DFT results

LaBiGa2O6 [Imm2] by SCAN -> CBM effective mass 0.49 mₑ
AlGa3S2Se4 [Cm] by r2SCAN meta-GGA (remark: doubtful) -> CBM effective mass 0.27 mₑ
Lu2Hf2O7 [C2/m] by DFT (PBEsol) -> CBM effective mass 0.46 mₑ
Sr2TlTaO6 [C2/m] by r2SCAN meta-GGA -> CBM effective mass 0.36 mₑ
LiMgSeI [R3m] by mBJ -> CBM effective mass 0.32 mₑ
Al3P2As [Cm] by optPBE-vdW (remark: doubtful) -> CBM effective mass 0.33 mₑ
Ag3ScIn2Se6 [C2/m] by DFT (PBEsol) -> CBM effective mass 0.15 mₑ
Ba5Bi2O2 [P4/mmm] by MS1 -> CBM effective mass 0.18 mₑ